First-principles data

Ag₂BeSnTe₄ [I4̄2m, No. 121], Ar interstitial | r2SCAN+rVV10 | volume change on inserting one Ar atom 22.3 Å³ | M_tot(host cell + one Ar atom) − M_tot(host cell) 0.00 μB
Mg2HgTe3 [Cc] | r2SCAN | mean atomic volume 34.3 A^3/atom
HfTaAl6 [P4/mmm], (111) surface | PBEsol | surface energy γ 1.94 J/m^2
YSbS₃ [P2₁/c, No. 14] | r2SCAN+rVV10 | bulk modulus K 25 GPa
In₇OsV₈O₃₂ [C2/m, No. 12] | r2SCAN | theoretical density 4.94 g/cc | E_compound − E_competing phases 19 meV per atom | cohesive energy Ec 5.40 eV atom⁻¹
Sr2MgWO6 [I4/m], (001) surface | r2SCAN+rVV10 (remark: from the mean of two faces 1.6 eV apart) | depth of the valence band maximum below the vacuum level in semilocal DFT 5.61 eV | electron affinity at the semilocal level 2.16 eV
Zr6O11 [Pmm2], interstitial N | the study of a defect (r2SCAN, against HSE06's band edges) | energy to form the interstitial from its elemental reservoir at a mid-gap Fermi level -4.08 eV
Cs12SrHg11Sb12Se36 [Cm] | HSE06 | calculated min. direct gap 2.02 eV | calculated Eg (with SOC) 1.90 eV | theoretical density 5.37 g/cc | E_compound − E_competing phases 49 meV per atom
PrRhI [P4/nmm, No. 129] | r2SCAN+D4 | bulk modulus K 29 GPa
La₂Cd₂Zn₁₅ (011̄2) [R3̄m, No. 166] | r2SCAN | work function 3.81 eV
CuBe₂GaTe₄ (101) [I4̄2m, No. 121] | r2SCAN | surface energy γ 0.51 J/m^2
AlSe [R3̄m, No. 166] | rev-vdW-DF2 | ΔHf -0.73 eV atom⁻¹